Calculated properties

SrHfS3 (strontium hafnium sulfide) (C2/m)
functional: r2SCAN
m* of holes at 11° from the normal to (001): 0.39 m_e
hole effective mass along the b axis: 1.7 m_e
mh* (11° from a): 2.8 m_e

NaGdW2O8 (sodium gadolinium tungstate) (I-4)
functional: r2SCAN
m* of holes parallel to the (001) plane: 2.5 m_e
hole effective mass along the c axis: 15 m_e

LaCe3O4Br4 (Amm2)
functional: r²SCAN+rVV10
hole effective mass along the b axis: 24 m_e

CaPuO2Br (P21/m)
functional: r2SCAN
hole effective mass along the b axis: 12 m_e